DFT results

Calculations on the second transition state in the aqueous cleavage of the Si-O bond of Si(CH2Cl)(OH)2-OSiH3 (a cluster model of a low-k film or a silane's monolayer) by water (3 further explicit waters, in pure water, associative path; at this point: H transfer) with B3LYP-D4/C-PCM yield a Si-O distance (bond to the leaving group) of 1.864 Å and a magnitude of the imaginary frequency of 573 cm-1.

With B3LYP-D4/C-PCM, we obtain for the second intermediate in the aqueous cleavage of the Si-O bond of Si(OSiH3)(OH)2-OSiH3 (a cluster model of SiO2) by water (helped by acetic acid) (3 further explicit waters, etchant at 1 mol/L, associative path; at this point: adduct) a Si-O distance (bond to the leaving group) of 1.779 Å.

Calculations on the second transition state in the aqueous cleavage of the Si-O bond of SiH2(OH)-OSiH3 (a cluster model of hydrogen silsesquioxane) by HF (3 further explicit waters, etchant at 1 mol/L, associative path; at this point: H transfer) with B3LYP-D4/C-PCM yield a Si-O distance (bond to the leaving group) of 1.916 Å and a magnitude of the imaginary frequency of 534 cm-1.

Calculations on the second transition state in the aqueous cleavage of the Si-O bond of SiF3-OSiH3 (a cluster model of SiO2) by acid hydrolysis with H3O⁺ (3 further explicit waters, etchant at 1 mol/L, associative path; at this point: H transfer) with B3LYP-D4/C-PCM yield a Si-O distance (bond to the leaving group) of 1.633 Å and a magnitude of the imaginary frequency of 499 cm-1.

With B3LYP-D4/C-PCM, we obtain for the first transition state in the aqueous cleavage of the Si-O bond of SiF-O at a corner of the cage Si4O6, whose other corners bear H (a cluster model of SiO2) by HF with H3O⁺ (3 further explicit waters, etchant at 1 mol/L, its parts already together, associative path; at this point: Si-F forms and H transfer) a Si-O distance (bond to the leaving group) of 1.648 Å, a magnitude of the imaginary frequency of 161 cm-1, a Si-F distance (forming bond) of 2.348 Å and an angle between the forming bond and the bond to the leaving group of 80 degrees.

With ωB97X-D3(BJ), we obtain for the transition state of the gas-phase reaction Si(CH3)3(OCH3) + Si(OH)(OSiH3)3 → Si(OH)(CH3)3 + Si(OCH3)(OSiH3)3 (singlet path; second reactant: a molecular model of a lone silanol; surface modeled: silica) a Si-O distance (shorter breaking bond) of 1.73 Å, a Si-O Mayer bond order (shorter breaking bond) of 0.85, a Si-O distance (longer breaking bond) of 1.91 Å, a Si-O Mayer bond order (longer breaking bond) of 0.57, a Si-O distance (shorter forming bond) of 1.85 Å and a Si-O Mayer bond order (shorter forming bond) of 0.66.

With B3LYP-D4/C-PCM, we obtain for the second transition state in the aqueous cleavage of the Si-O bond of SiF3-OAs(OH)2 (a cluster model of arsenic-doped oxide) by OH⁻ (3 further explicit waters, etchant at 1 mol/L, associative path; at this point: Si-O forms) a Si-O distance (bond to the leaving group) of 1.716 Å, a magnitude of the imaginary frequency of 56 cm-1, a Si-O distance (forming bond) of 2.984 Å and an angle between the forming bond and the bond to the leaving group of 81 degrees.

Calculations on the second intermediate in the aqueous cleavage of the Si-O bond of SiF3-OAs(OH)2 (a cluster model of arsenic-doped oxide) by water (helped by H3PO4) (3 further explicit waters, etchant at 1 mol/L, associative path; at this point: adduct) with B3LYP-D4/C-PCM yield a Si-O distance (bond to the leaving group) of 1.671 Å.

With B3LYP-D4/C-PCM, we obtain for the second transition state in the aqueous cleavage of the Si-O bond of Si(NHSiH3)(OSiH3)(OH)-OSiH3 (a cluster model of silicon oxynitride) by water (helped by H3PO4) (3 further explicit waters, etchant at 1 mol/L, associative path; at this point: 2 H transfers) a Si-O distance (bond to the leaving group) of 1.640 Å and a magnitude of the imaginary frequency of 497 cm-1.

With ωB97X-D3(BJ), we obtain for the pre-reactive complex in the gas-phase reaction of CH3CH2OH with Si(OH)(OSiH3)3 to give H2O and Si(OSiH3)3(OCH2CH3) (singlet; second reactant: a molecular model of a lone silanol; surface modeled: silica) a Si-O distance (bond that the reaction forms) of 3.62 Å and a Si-O Mayer bond order (bond that the reaction forms) of 0.00.

With B3LYP-D4/C-PCM, we obtain for the third transition state in the aqueous cleavage of the Si-O bond of SiF3-OSi(OH)2F (a cluster model of SiO2) by HF with H3O⁺ (3 further explicit waters, etchant at 1 mol/L, its parts already together, associative path; at this point: H transfer) a Si-O distance (bond to the leaving group) of 1.847 Å and a magnitude of the imaginary frequency of 429 cm-1.

With ωB97X-D3(BJ), we obtain for the gas-phase reaction SiCl3(CH2CH2CH3) + Si(OH)(OSiH3)3 → SiCl2(OH)(CH2CH2CH3) + SiCl(OSiH3)3 (second reactant: a molecular model of a lone silanol; surface modeled: silica) a Si-O distance (new bond in the first product) of 1.63 Å, a Si-O Mayer bond order (new bond in the first product) of 1.30, a Hirshfeld charge on the Si in the first product of 0.42 e, a Si-Cl distance (new bond in the second product) of 2.06 Å, a Si-Cl Mayer bond order (new bond in the second product) of 1.12 and a Hirshfeld charge on the Si at the reaction site in the second product of 0.57 e.

Calculations on the second transition state in the aqueous cleavage of the Si-O bond of Si(OSiH3)3-OSiH3 (a cluster model of SiO2) by acid hydrolysis with H3O⁺ (3 further explicit waters, etchant at 1 mol/L, associative path; at this point: H transfer) with B3LYP-D4/C-PCM yield a Si-O distance (bond to the leaving group) of 1.832 Å and a magnitude of the imaginary frequency of 402 cm-1.

Calculations on the fourth transition state in the aqueous cleavage of the Si-O bond of SiF2-O in the ring SiF2O(SiH2O)4 (a cluster model of SiO2) by F⁻ (3 further explicit waters, etchant at 1 mol/L, associative path; at this point: Si-O breaks) with B3LYP-D4/C-PCM yield a Si-O distance (bond to the leaving group) of 3.098 Å and a magnitude of the imaginary frequency of 49 cm-1.

Calculations on the fourth transition state in the aqueous cleavage of the Si-O bond of Si(OH)3-OSi(OH)3 (a cluster model of SiO2) by HF with H3O⁺ (3 further explicit waters, etchant at 1 mol/L, its parts already together, associative path; at this point: Si-O breaks) with B3LYP-D4/C-PCM yield a Si-O distance (bond to the leaving group) of 2.215 Å and a magnitude of the imaginary frequency of 119 cm-1.

Calculations on the first intermediate in the aqueous cleavage of the Si-O bond of SiF3-OSi(OH)3 (a cluster model of SiO2) by water (helped by ethylenediamine) (3 further explicit waters, etchant at 1 mol/L, associative path; at this point: adduct) with B3LYP-D4/C-PCM yield a Si-O distance (bond to the leaving group) of 1.623 Å.

With B3LYP-D4/C-PCM, we obtain for the second intermediate in the aqueous cleavage of the Si-O bond of SiF3-OSi(OH)2F (a cluster model of SiO2) by HF2⁻ (3 further explicit waters, etchant at 1 mol/L, associative path; at this point: adduct) a Si-O distance (bond to the leaving group) of 1.758 Å.

With B3LYP-D4/C-PCM, we obtain for the intermediate in the aqueous cleavage of the Si-O bond of Si(OSiH3)2(SiH3)-OSiH3 (a cluster model of silicon's native oxide) by HF2⁻ (3 further explicit waters, etchant at 1 mol/L, associative path; at this point: adduct) a Si-O distance (bond to the leaving group) of 1.764 Å, a Si-F distance (new bond) of 1.801 Å and an angle between the new bond and the bond to the leaving group of 179 degrees.

With B3LYP-D4/C-PCM, we obtain for the second intermediate in the aqueous cleavage of the Si-O bond of Si(OSiH3)2(OH)-OSiH3 (a cluster model of SiO2) by water (3 further explicit waters, in pure water, associative path; at this point: adduct) a Si-O distance (bond to the leaving group) of 1.814 Å.

With ωB97X-D3(BJ), we obtain for the product complex of the gas-phase ligand exchange Rh(acac)(cod) + SiH2Cl2 → Rh(cod)Cl + SiH2ClOC(CH3)(CHC(CH3)(O)) (singlet; acac: acetylacetonate, cod: 1,5-cyclooctadiene) a Si-O distance (bond that the reaction forms) of 1.72 Å and a Si-O Mayer bond order (bond that the reaction forms) of 1.54.

Calculations on the second intermediate in the aqueous cleavage of the Si-O bond of SiF3-OPO(OH)2 (a cluster model of phosphosilicate glass) by HF with H3O⁺ (3 further explicit waters, etchant at 1 mol/L, its parts already together, associative path; at this point: adduct) with B3LYP-D4/C-PCM yield a Si-O distance (bond to the leaving group) of 1.792 Å.

With B3LYP-D4/C-PCM, we obtain for the second transition state in the aqueous cleavage of the Si-O bond of Si(OH)3-OH by F⁻ (3 further explicit waters, etchant at 1 mol/L, associative path; at this point: Si-O breaks and 2 H transfers) a Si-O distance (bond to the leaving group) of 2.150 Å and a magnitude of the imaginary frequency of 210 cm-1.

Calculations on the third intermediate in the aqueous cleavage of the Si-O bond of Si-OH at a corner of the cage Si4O6, whose other corners bear H (a cluster model of SiO2) by HF (3 further explicit waters, etchant at 1 mol/L, associative path; at this point: adduct) with B3LYP-D4/C-PCM yield a Si-O distance (bond to the leaving group) of 1.905 Å, a Si-F distance (new bond) of 1.678 Å and an angle between the new bond and the bond to the leaving group of 85 degrees.

With B3LYP-D4/C-PCM, we obtain for the second transition state in the aqueous cleavage of the Si-O bond of Si(OSiH3)2Cl-OSiH3 (a cluster model of SiO2) by HF2⁻ (3 further explicit waters, etchant at 1 mol/L, associative path; at this point: H transfer) a Si-O distance (bond to the leaving group) of 1.818 Å and a magnitude of the imaginary frequency of 77 cm-1.

With B3LYP-D4/C-PCM, we obtain for the intermediate (INT) along the aqueous-phase pathway for Si–O bond breaking by the HF2⁻ anion in the Si(OH)3-OSi(OH)3 cluster model of SiO2 (no further explicit waters, etchant at 1 mol/L, associative path; at this point: adduct) a Si-O distance (bond to the leaving group) of 1.734 Å, a Si-F distance (new bond) of 1.730 Å and an angle between the new bond and the bond to the leaving group of 177 degrees.

Calculations on the gas-phase reaction Si(CH3)3(OCH3) + cyclo[OSiH2OSiH2] → Si(CH3)3(OSiH2OSiH2OCH3) (second reactant: a molecular model of a siloxane ring of two Si; surface modeled: silica) with ωB97X-D3(BJ) yield a Si-O distance (reacting bond in the first reactant) of 1.66 Å, a Si-O Mayer bond order (reacting bond in the first reactant) of 1.12, a Hirshfeld charge on the Si in the first reactant of 0.43 e, a Si-O distance (reacting bond in the second reactant) of 1.68 Å, a Si-O Mayer bond order (reacting bond in the second reactant) of 1.06 and a Hirshfeld charge on the Si at the reaction site in the second reactant of 0.5 e.

Calculations on the first intermediate in the aqueous cleavage of the Si-O bond of Si(OH)3-OPO(OH)2 (a cluster model of phosphosilicate glass) by water (helped by H3PO4) (3 further explicit waters, etchant at 1 mol/L, associative path; at this point: adduct) with B3LYP-D4/C-PCM yield a Si-O distance (bond to the leaving group) of 1.697 Å.

With B3LYP-D4/C-PCM, we obtain for the second transition state in the aqueous cleavage of the Si-O bond of Si(OH)-O at a corner of the cage Si4O6, whose other corners bear H (a cluster model of SiO2) by OH⁻ (3 further explicit waters, etchant at 1 mol/L, associative path; at this point: Si-O breaks) a Si-O distance (bond to the leaving group) of 2.168 Å and a magnitude of the imaginary frequency of 186 cm-1.

With B3LYP-D4/C-PCM, we obtain for the third transition state in the aqueous cleavage of the Si-O bond of SiF3-OSi(NH2)3 (a cluster model of silicon oxynitride) by water (helped by H3PO4) (3 further explicit waters, etchant at 1 mol/L, associative path; at this point: H transfer) a Si-O distance (bond to the leaving group) of 1.769 Å and a magnitude of the imaginary frequency of 528 cm-1.

With B3LYP-D4/C-PCM, we obtain for the second transition state in the aqueous cleavage of the Si-O bond of Si(OSi(OH)3)2(OH)-OSi(OH)3 (a cluster model of SiO2) by HF with H3O⁺ (3 further explicit waters, etchant at 1 mol/L, its parts already together, associative path; at this point: Si-O breaks and H transfer) a Si-O distance (bond to the leaving group) of 1.869 Å and a magnitude of the imaginary frequency of 272 cm-1.

With B3LYP-D4/C-PCM, we obtain for the second transition state in the aqueous cleavage of the Si-O bond of Si(NH2)2(OH)-OSiH3 (a cluster model of silicon oxynitride) by HF (3 further explicit waters, etchant at 1 mol/L, associative path; at this point: 2 H transfers) a Si-O distance (bond to the leaving group) of 1.669 Å and a magnitude of the imaginary frequency of 660 cm-1.

With B3LYP-D4/C-PCM, we obtain for the first intermediate species in the splitting of the Si–O linkage of Si(OSiH3)F2–OSiH3 (a molecular cluster model of SiO2) by H2SO4 attack in water (3 further explicit waters, etchant at 1 mol/L, its parts already together, associative path; at this point: adduct) a Si-O distance (bond to the leaving group) of 1.634 Å.